- La3Zn4Ga2 (C2/m): r²SCAN net magnetic moment 0.13 μB/atom